DFT results

compound, symmetry, functional, calculated energy band gap [eV]
SnGeIn2S5, R3m, optB88-vdW, 0.00